r2SCAN meta-GGA run on a-InGaZnO4 cooled at a rate of 270 × 10¹² K/s, Zn atom (bonded to 3 O; 3.95 Å from the defect) at an O vacancy (charge 0; the missing O was bonded to 1 Ga and 2 Zn; nearest metals Ga at 1.5 Å, Zn at 1.7 Å, Zn at 1.9 Å, Ga at 2.7 Å and Ga at 2.7 Å) (remark: not checked against measurements; a learned potential made the glass; includes a lasting rearrangement of the glass; with the core hole its sign may differ) finished: Zn 1s XPS binding energy shift (initial-state approximation) referenced to the mean of all Zn sites in the defect-free film = 0.97 eV, Zn 1s binding energy shift without final-state effects, relative to the same atom in the absence of the defect = -0.04 eV
r2SCAN meta-GGA run on low quartz (SiO2), point defect Nb_Si, net spin 0 μB at charge +1 and 1 μB at charge 0 (remark: the carrier changes its orbital on the way; from an extrapolated curve; such barriers missed their lab check, and real ones can be far lower) finished: ΔEb for electron capture, q = +1 (classical, from potential energy curves along the configuration coordinate) = 0.23 eV